crystal, space group, case, method, remark, result
TiAl, "P4/mmm, #123", "L10 structure, in compression along [110], other stresses relaxed", RPBE, -, compressive Cauchy stress at a compressive strain of 0.8% 1.22 GPa; compressive Cauchy stress at a compressive strain of 2% 3.19 GPa; compressive Cauchy stress at a compressive strain of 4% 6.95 GPa; compressive Cauchy stress at a compressive strain of 6% 11.3 GPa; compressive Cauchy stress at a compressive strain of 8% 16.1 GPa; compressive Cauchy stress at a compressive strain of 10% 21.4 GPa
CdTe, "F-43m, #216", "in compression along [100], other stresses relaxed", RPBE, -, compressive Cauchy stress at a compressive strain of 0.8% 0.18 GPa; compressive Cauchy stress at a compressive strain of 2% 0.43 GPa; compressive Cauchy stress at a compressive strain of 4% 0.82 GPa; compressive Cauchy stress at a compressive strain of 6% 1.16 GPa; compressive Cauchy stress at a compressive strain of 8% 1.47 GPa; compressive Cauchy stress at a compressive strain of 10% 1.74 GPa
PtAl2, Fm-3m, "fluorite-type structure, in compression along [111], other stresses relaxed", PBEsol, past the first instability in r2SCAN, compressive Cauchy stress at a compressive strain of 8% 10.9 GPa; compressive Cauchy stress at a compressive strain of 10% 13.6 GPa; compressive Cauchy stress at a compressive strain of 12% 16.3 GPa; compressive Cauchy stress at a compressive strain of 14% 18.9 GPa; compressive Cauchy stress at a compressive strain of 16% 20.7 GPa; compressive Cauchy stress at a compressive strain of 18% 22.5 GPa
InAs, F-43m, "in compression along [111], other stresses relaxed", RPBE, -, compressive Cauchy stress at a compressive strain of 12% 8.70 GPa; compressive Cauchy stress at a compressive strain of 14% 9.57 GPa; compressive Cauchy stress at a compressive strain of 16% 10.6 GPa; compressive Cauchy stress at a compressive strain of 18% 11.4 GPa
ZrN, "Fm-3m, #225", "in compression along [100], other stresses relaxed", r2SCAN, -, compressive Cauchy stress at a compressive strain of 0.8% 4.15 GPa; compressive Cauchy stress at a compressive strain of 2% 11.2 GPa; compressive Cauchy stress at a compressive strain of 4% 25.5 GPa; compressive Cauchy stress at a compressive strain of 6% 43.6 GPa; compressive Cauchy stress at a compressive strain of 8% 65.4 GPa; compressive Cauchy stress at a compressive strain of 10% 91.4 GPa
NbAl3, I4/mmm, "D022 structure, in compression along [100], other stresses relaxed", r2SCAN, -, compressive Cauchy stress at a compressive strain of 0.8% 1.81 GPa; compressive Cauchy stress at a compressive strain of 2% 4.54 GPa; compressive Cauchy stress at a compressive strain of 4% 9.21 GPa; compressive Cauchy stress at a compressive strain of 6% 13.8 GPa; compressive Cauchy stress at a compressive strain of 8% 18.1 GPa; compressive Cauchy stress at a compressive strain of 10% 21.8 GPa
SiC, F-43m, "in compression along [100], other stresses relaxed", r2SCAN, -, compressive Cauchy stress at a compressive strain of 12% 32.7 GPa; compressive Cauchy stress at a compressive strain of 14% 36.5 GPa; compressive Cauchy stress at a compressive strain of 16% 40.1 GPa; compressive Cauchy stress at a compressive strain of 18% 43.6 GPa; compressive Cauchy stress at a compressive strain of 20% 47.2 GPa; compressive Cauchy stress at a compressive strain of 22% 50.8 GPa
Al3Sc, "Pm-3m, #221", "L12 structure, in compression along [111], other stresses relaxed", RPBE, -, compressive Cauchy stress at a compressive strain of 0.8% 1.37 GPa; compressive Cauchy stress at a compressive strain of 2% 3.51 GPa; compressive Cauchy stress at a compressive strain of 4% 7.27 GPa; compressive Cauchy stress at a compressive strain of 6% 11.3 GPa; compressive Cauchy stress at a compressive strain of 8% 15.9 GPa; compressive Cauchy stress at a compressive strain of 10% 21.0 GPa